Calculated properties

pristine ruthenium (0001) substrate, surface Ru atom (bonded to 9 Ru, and to O of the adsorbate; level with the adsorbate-free surface's top heavy atom) beside intact adsorbed tBuOH, coverage 0.99 per nm²
functional: r²SCAN ΔSCF on r²SCAN+rVV10 geometries
remark: its lab check passed, but had no case like this
Ru 3d5/2 core-level binding energy (CLBE, Fermi-level reference, aligned to one measured peak): 279.81 eV
ruthenium 3d5/2 core-electron binding energy shift (ΔCEBE) from the same level in the substrate: -0.18 eV
initial-state contribution to the substrate-referenced ruthenium 3d5/2 binding-energy shift: -0.13 eV
final-state contribution to the Ru 3d5/2 core-level shift relative to the substrate peak: -0.05 eV